We ran r²SCAN on hexagonal HoIr3B2 [P6/mmm, #191] and found that its formation energy per atom is -0.77 eV/atom.
We ran HSE06 on monoclinic ordered Sr0.5Ca0.5O2 [C2/m, #12] and found that its calculated smallest direct band-gap energy E_g,dir is 4.51 eV and its calculated band-gap energy (incl. SOC) is 4.40 eV.
When Ra3MnThS6 [R-3c] is calculated with r²SCAN+rVV10, the formation energy per atom is -2.15 eV/atom.
We ran r²SCAN on orthorhombic Mg6Ag5Ga [Cmmm, #65] and found that its worst-axis ρ_0λ is 14.4 ×10⁻¹⁶ Ω m².
When tetragonal Ni12Ge3Sb [P4/mmm, #123] is calculated with r²SCAN, the σ_abs/V for a small spherical nanoparticle in water at λ = 400–700 nm is 18 μm²/μm³ and the σ_abs/V for a small spherical nanoparticle in water at λ = 700–1350 nm is 2.4 μm²/μm³.
We ran r²SCAN+rVV10 on cubic Pu3Br3Cl4 [I-43d, #220] and found that its cell volume per atom is 27.2 Å³/atom.
When tetragonal Ir2AgGa2 [P4/mbm, #127] is calculated with r²SCAN, the interband contribution to ε_2 at 3 eV is 7.9 and the interband contribution to ε_2 at 5 eV is 9.4.
We ran r²SCAN+rVV10 on CdSnBi2 [I-42d] and found that its solar energy absorption of an opaque layer is 55 %, its daylight transmittance of a 10 nm film is 31 %, its width of the hyperbolic frequency range is 0.00 eV and its mean interband ε″ (800–2500 nm) is 19.